DFT results

## KB2F7 [Pca21]
r²SCAN results
heat of formation: -3.13 eV/atom

## La$_{2}$MnO$_{4}$ [I4/mmm, no. 139]
r2SCAN+U results
mass density: 6.61 g/cm3
E$_{hull}$ (compound itself excluded from the hull): 107 meV atom⁻¹
DOS at the Fermi level: 0.11 per eV per atom